Crystal  Symmetry  Case  Theory  Result  measured
O2 Si1  P6322  substitutional Au on the Si site, 1-in-12 replacement  GW (G0W0 from r2SCAN)  calculated largest gap near EF 3.088 eV; calculated E_gap (HOMO-LUMO) 3.051 eV  undoped O2 Si1 (quartz, P3121): band gap 9.0 eV (approximate)
AuAg5In2  Pbam  neutral In vacancy, 32-atom cell, from the pure elements  r2SCAN meta-GGA  ΔEf 0.87 eV  -